Computed values

| crystal | space group | case | functional | remark | result |
|---|---|---|---|---|---|
| cubic Al2OSc6 | Fm-3m | (1 1 1)-oriented surface, 10.1 Å film | HSE06 | - | near-Fermi-level density of states (DOS, window half-width ≈ 0.2 eV) 0.817 states/eV per atom |
| TiCoSi | C2/m | - | HSE06 | - | average volume per atom 14.1 Å³ per atom |
| hexagonal B6MoZr2 | P6/mmm | Sc atom occupying a Zr lattice site (Sc_Zr), 1 in 12 | HISS | - | near-Fermi-level density of states (DOS, window half-width ≈ 0.4 eV) 0.207 states/eV per atom |
| rhombohedral Ni3PdSe6 | R3 | - | LDA | - | near-Fermi-level density of states (DOS, window half-width ≈ 0.4 eV) 0.587 states/eV per atom |
| YWB4 | Pbam | (010) surface, 5.8 Å film | PBEsol | - | surface energy 2.82 J/m^2 |
| Pu4S3OF4 | I-42m | - | PBEsol | - | magnetic moment per atom 1.67 μ_B/atom |
| orthorhombic Ca2Cl5Rb | Immm | neutral Cl vacancy (V_Cl) (3-fold site), 32-atom cell | DD-RSH-CAM | - | theoretical largest eigenvalue gap in the neighborhood of the Fermi level 4.858 eV; theoretical highest occupied to lowest unoccupied eigenvalue gap 2.334 eV; total spin magnetic moment of the cell 1 μ_B; largest on-site spin moment 0.044 μ_B |
| tetragonal AlAuTi | I4mm | (1 0 0)-oriented surface, 8.8 Å film | PBEsol | - | theoretical band gap E_g 0.00 eV |
| triclinic Bi2Cl8SeTe3 | P1 | - | PET-OMat-S (machine-learned potential) | doubtful: it includes the strain energy of another functional's geometry | formation energy -0.81 eV per atom |
| MgZn2Zr | - | (110)-oriented slab, about 12 Å thick, with Ag for the outermost Mg | PBEsol | - | average distance from each atom to its closest neighbor 2.760 Å; vertical height h between the lowest and highest atoms 9.513 Å; distance from a substituent to the closest unsubstituted atom of the slab 2.705 Å |
| wurtzite-derived Mg2N3P | - | Fe atom occupying a P lattice site (Fe_P), 1 in 6 | r2SCAN | doubtful | ΔE_sub 4.60 eV |
| orthorhombic PtTa5 | Cmmm | (0 1 0)-oriented surface, 13.5 Å film | r2SCAN | - | surface energy 3.06 J/m^2 |